{"compound": "MoSe₈W₂Zr", "space_group": "Pmm2", "method": "LDA", "electronic density of states near the Fermi level (within about 0.4 eV) [states/eV per atom]": 0.325}
{"compound": "UFe2Si2", "space_group": "I4/mmm", "method": "r²SCAN", "electronic density of states near the Fermi level (within about 0.4 eV) [states/eV per atom]": 0.674, "spin polarization near the Fermi level [%]": 27.12, "maximum local spin moment [μB]": 1.976}
{"compound": "Cr₂Ta", "space_group": "Fd-3m", "system": "point defect Mo_Ta, 25% Mo", "method": "r²SCAN", "electronic density of states near the Fermi level (within about 0.4 eV) [states/eV per atom]": 1.090}
{"compound": "CoNi₅Pt₆", "space_group": "P4/mmm", "system": "neutral point defect V_Pt (next to 2 Co, 6 Ni and 4 Pt), 48-atom cell", "method": "SOGGA", "electronic density of states near the Fermi level (within about 0.4 eV) [states/eV per atom]": 1.439, "spin polarization near the Fermi level [%]": -41.36, "net spin magnetisation per cell [μB]": 30.38, "maximum local spin moment [μB]": 1.992}
{"compound": "Mo₃NS₅Se₆Ta₃", "system": "isolated sheet, middle pair", "method": "r²SCAN+SOC", "remark": "doubtful: the cells may differ in a second way, such as a distortion that only some of them made, so their differences needn't come from the stated change", "electronic density of states near the Fermi level (within about 0.4 eV) [states/eV per atom]": 0.409}
{"compound": "Pt₂S₂SeTe", "space_group": "P2/m", "system": "neutral point defect V_Te, 24-atom cell", "method": "optB88-vdW", "electronic density of states near the Fermi level (within about 0.4 eV) [states/eV per atom]": 0.268}
{"compound": "Al₆FeZn₂", "space_group": "P31m", "system": "point defect Mg_Zn, 1 in 12", "method": "r²SCAN", "electronic density of states near the Fermi level (within about 0.4 eV) [states/eV per atom]": 0.392}
{"compound": "AgCu₂Sb₂Sr", "space_group": "P-3m1", "system": "point defect K_Sr, 1 in 4", "method": "vdW-DF-cx", "electronic density of states near the Fermi level (within about 0.4 eV) [states/eV per atom]": 0.392}
{"compound": "In₆Mg₆Sr", "space_group": "C2/m", "system": "neutral point defect V_Mg (site 2 of 2), 26-atom cell", "method": "HSE06", "electronic density of states near the Fermi level (within about 0.4 eV) [states/eV per atom]": 0.371}
{"compound": "CuGe₂Mg₃Y₃", "space_group": "P-62m", "method": "SCAN+rVV10", "electronic density of states near the Fermi level (within about 0.4 eV) [states/eV per atom]": 0.347}
{"compound": "Ti3GaO6", "space_group": "R3", "method": "rMS-RPBEl", "electronic density of states near the Fermi level (within about 0.4 eV) [states/eV per atom]": 0.349, "spin polarization near the Fermi level [%]": 84.42, "maximum local spin moment [μB]": 1.064}
{"compound": "Ba3FeNb2O9", "space_group": "P-3m1", "system": "Mo substituting for Nb, 1 in 6", "method": "PBEsol", "remark": "doubtful", "electronic density of states near the Fermi level (within about 0.4 eV) [states/eV per atom]": 0.177, "spin polarization near the Fermi level [%]": -89.34, "net spin magnetisation per cell [μB]": 11, "maximum local spin moment [μB]": 3.535}
{"compound": "C₃Ge₈Si₅", "space_group": "Cm", "method": "HSE12s", "electronic density of states near the Fermi level (within about 0.4 eV) [states/eV per atom]": 0.059}
{"compound": "C₃Cr₂Ta₄", "space_group": "P3m1", "method": "HSE06", "electronic density of states near the Fermi level (within about 0.4 eV) [states/eV per atom]": 0.299}
{"compound": "IrO₄Sc", "space_group": "P2₁/c", "method": "MS-PBEl", "electronic density of states near the Fermi level (within about 0.4 eV) [states/eV per atom]": 0.562}
{"compound": "GeSi9C2", "space_group": "Pmm2", "method": "TASK", "electronic density of states near the Fermi level (within about 0.4 eV) [states/eV per atom]": 0.022}